With ωB97M-V//ωB97X-D3(BJ), we obtain for the gas-phase electron-impact dissociative ionization SiH2(OSiH3) + e⁻ → SiH3O⁺ (rearranged) + SiH2 + 2e⁻ (remark: not checked against measurements) a thermochemical threshold at 0 K of 10.46 eV. With HSE06 + one-dimensional multiphonon theory, we obtain for the silicon self-interstitial in 4H-silicon carbide in P6_3mc, hexagonal (net spin 1 μB at charge +1 and 0 μB at charge 0) (remark: a lower state was found; one charge is never the lowest (negative U); from an extrapolated curve; other routes probably dominate; such values missed their lab check badly, and real capture can be far faster) a direct nonradiative multiphonon hole capture cross section at room temperature, initial charge state 0 of 3.6e-23 cm², a direct nonradiative multiphonon hole capture cross section at T = 150 K, initial charge state 0 of 2.4e-23 cm², a direct nonradiative multiphonon hole capture cross section at T = 450 K, initial charge state 0 of 9.9e-23 cm², a C_p (300 K, direct multiphonon capture, defect charge q = 0 before capture) of 3.3e-16 cm³/s and an activation energy of the hole capture cross section near 300 K for charge state 0 of 0.04 eV. Calculations on the dissociation of gaseous FeH into Fe and H atoms with PBE0-D3(BJ)//ωB97X-D3(BJ) (remark: not checked against measurements) yield a dissociation energy at 0 K of 2.01 eV. With PBE0-D3(BJ)//ωB97X-D3(BJ), we obtain for dissociative electron ionisation of an isolated CFClBr molecule giving neutral CClBr, F⁺ and 2 outgoing electrons (remark: not checked against measurements) a thermochemical threshold at 0 K of 21.79 eV.